DFT results

We ran rev-vdW-DF2//r2SCAN+rVV10 on N2O adsorbed on dried amorphous SiO2, with strained, exposed Si and 1.4 free OH per nm² (coverage 0.69 per nm², intact) (remark: the same calculation in r2SCAN+rVV10 missed its lab check; one small patch, and a learned potential made the glass; the surface is metastable, as it has a lower form) and found that its adsorption energy (negative if bound) is -0.24 eV.

We ran r2SCAN+rVV10 on the SnS-type GeSe monolayer (under +1% biaxial strain, relaxed from a polar initial structure) (remark: not checked against measurements) and found that its lattice constant along the armchair axis is 4.662 Å, its lattice constant along the zigzag axis is 3.810 Å, its thickness between its outer atomic planes is 2.59 Å, its polar displacement of the metals along the armchair axis is 0.606 Å, its in-plane 2D polarization is 488 pC/m and its effective charge of a metal atom over its polar displacement is 4.5 e.